Calculated properties

- Al₅CoTaTi₃ (P4mm), neutral Co antisite on the Ti site (Co_{Ti}) (site 3 of 3), supercell of 40 atoms: optPBE-vdW (remark: doubtful) net spin magnetic moment per cell 2.694 Bohr magnetons
- Lu₂Y₂La₂O₉ (P-3m1), substitutional Hf impurity at the Y site (Hf_{Y}), 1 out of 6: r2SCAN+D3(BJ)-ATM net spin magnetic moment per cell 1 Bohr magnetons, max. atomic spin moment ms 0.063 Bohr magnetons
- InCuSiO₄ (Imma), substitutional Bi impurity at the Si site (Bi_{Si}), 1 out of 6: optB88-vdW net spin magnetic moment per cell 1 Bohr magnetons, max. atomic spin moment ms 0.331 Bohr magnetons
- Hg₆CdTe₇ (R3m), neutral Hg self-interstitial (Hgᵢ), supercell of 42 atoms: vdW-DF2 (remark: doubtful) net spin magnetic moment per cell 0.056 Bohr magnetons
- wolframite-type nickel molybdate, substitutional Cu impurity at the Mo site (Cu_{Mo}), 1 out of 4: GGA-PBEsol (remark: not the ground state; doubtful: the cell isn't fully relaxed) net spin magnetic moment per cell 2.96 Bohr magnetons, max. atomic spin moment ms 0.865 Bohr magnetons
- CaF₂ (calcium fluoride) (Fm-3m), substitutional O impurity at the F site (O_{F}), x_O = 12.5%: sX-LDA net spin magnetic moment per cell 1 Bohr magnetons, max. atomic spin moment ms 0.947 Bohr magnetons
- ordered Hg₀.₃₇₅Zn₀.₆₂₅S₀.₈₇₅Se₀.₁₂₅ (P3m1), neutral missing Zn atom (v_{Zn}) (site 5 of 5), supercell of 48 atoms: GGA-PBEsol (remark: doubtful: the moment doesn't fit the electron count, so bands are partly filled on this k-mesh) net spin magnetic moment per cell 0.536 Bohr magnetons, max. atomic spin moment ms 0.057 Bohr magnetons
- BeZnS2 (I-42d), B substituting for Zn, 1 in 8: MS-B86bl (remark: doubtful) net spin magnetic moment per cell 0.333 Bohr magnetons, max. atomic spin moment ms 0.076 Bohr magnetons
- ordered Ba₀.₅Sr₀.₅Te (R3m), substitutional Sb impurity at the Te site (Sb_{Te}) (site 2 of 2), 1 out of 14: GGA-PBEsol net spin magnetic moment per cell 0.999 Bohr magnetons
- CuAu (P-3m1), substitutional Co impurity at the Cu site (Co_{Cu}), 1 out of 18: LDA (remark: doubtful) net spin magnetic moment per cell 1.093 Bohr magnetons
- VAgF₆ (P4₂/mcm), neutral vanadium antisite on the Ag site, supercell of 32 atoms: r²SCAN net spin magnetic moment per cell 4 Bohr magnetons
- CoSr₂B₂O₆ (C2/m), substitutional La impurity at the Sr site (La_{Sr}), 1 out of 6: r2SCAN+rVV10 (remark: not the ground state) net spin magnetic moment per cell 8 Bohr magnetons, max. atomic spin moment ms 2.464 Bohr magnetons
- bixbyite indium oxide (Ia-3), substitutional Gd impurity at the In site (Gd_{In}) (site 2 of 2), 1 out of 16: GGA-PBEsol net spin magnetic moment per cell 7 Bohr magnetons, max. atomic spin moment ms 6.835 Bohr magnetons
- KTlPb2Br6 (R3), Sb substituting for Pb (site 1 of 2), 1 in 6: LDA (remark: doubtful: the moment doesn't fit the electron count, so bands are partly filled on this k-mesh) net spin magnetic moment per cell 0.777 Bohr magnetons, max. atomic spin moment ms 0.476 Bohr magnetons
- PtSrBa (F-43m), substitutional Cu impurity at the Pt site (Cu_{Pt}), 1 out of 8: GAM (remark: doubtful) net spin magnetic moment per cell 0.184 Bohr magnetons, max. atomic spin moment ms 0.002 Bohr magnetons
- LaVO4 (I41/a), Cl substituting for O, 6.25% Cl: Hartree-Fock net spin magnetic moment per cell 1 Bohr magnetons, max. atomic spin moment ms 0.854 Bohr magnetons
- AlN (aluminum nitride) (F-43m), substitutional Co impurity at the Al site (Co_{Al}), x_Co = 6.25%: BEEF-vdW net spin magnetic moment per cell 4 Bohr magnetons, max. atomic spin moment ms 2.642 Bohr magnetons
- hexagonal cesium tetrafluoroaluminate, substitutional Sn impurity at the Al site (Sn_{Al}), 1 out of 6: r2SCAN+D3(BJ)-ATM net spin magnetic moment per cell 1 Bohr magnetons, max. atomic spin moment ms 0.235 Bohr magnetons
- AuCsNH₃ (C2/c), substitutional Hg impurity at the Au site (Hg_{Au}), 1 out of 8: r²SCAN (remark: doubtful) net spin magnetic moment per cell 0.334 Bohr magnetons, max. atomic spin moment ms 0.021 Bohr magnetons
- Cd8S3Se5 (P3m1), Sb substituting for Se (site 2 of 5), 1 in 15: HSE (remark: doubtful: the k-mesh, or the interpolation on it, may be too coarse) net spin magnetic moment per cell 0.000 Bohr magnetons, max. atomic spin moment ms 0.000 Bohr magnetons
- Al₃BP₂As₂ (R3m), neutral missing B atom (v_{B}), supercell of 32 atoms: r²SCAN net spin magnetic moment per cell 1 Bohr magnetons, max. atomic spin moment ms 0.118 Bohr magnetons
- Ir₃Mn (I4/mmm), neutral interstitial B atom (Bᵢ), supercell of 32 atoms: HSE net spin magnetic moment per cell 0.937 Bohr magnetons, max. atomic spin moment ms 4.027 Bohr magnetons
- Ca₂Ba₂As₂O (I4/mmm), substitutional Ge impurity at the As site (Ge_{As}), 1 out of 10: optB88-vdW (remark: doubtful: the moment doesn't fit the electron count, so bands are partly filled on this k-mesh) net spin magnetic moment per cell 0.809 Bohr magnetons, max. atomic spin moment ms 0.171 Bohr magnetons
- PtSeTe (P3m1), Fe substituting for Pt (site 2 of 4), 6.25% Fe: HSE net spin magnetic moment per cell 0.007 Bohr magnetons, max. atomic spin moment ms 0.015 Bohr magnetons